{"compound": "AlFe₃Mn₂", "space_group": "P4/mmm", "method": "PBEsol+SOC", "density of states within about 0.2 eV of the Fermi level [states/eV per atom]": 1.047, "largest spin moment on one atom [μB]": 1.811, "largest orbital moment on one atom, in size [μB]": 0.035}
{"compound": "V3PdCu", "space_group": "I4mm", "system": "-3% biaxial strain in the (001) plane", "method": "r²SCAN", "density of states within about 0.2 eV of the Fermi level [states/eV per atom]": 0.868, "energy relative to the unstrained cell [meV/atom]": 18.18, "mean in-plane stress, positive in tension [GPa]": -6.746}
{"compound": "CoPt2Cu2", "space_group": "P-3m1", "system": "on the lattice of CoNi2Cu2", "method": "r²SCAN", "density of states within about 0.2 eV of the Fermi level [states/eV per atom]": 0.573, "spin polarisation near the Fermi level [%]": -53.65, "largest spin moment on one atom [μB]": 1.839}
{"compound": "TiW2Al5", "space_group": "P4/mmm", "method": "optB88-vdW", "density of states within about 0.2 eV of the Fermi level [states/eV per atom]": 0.623}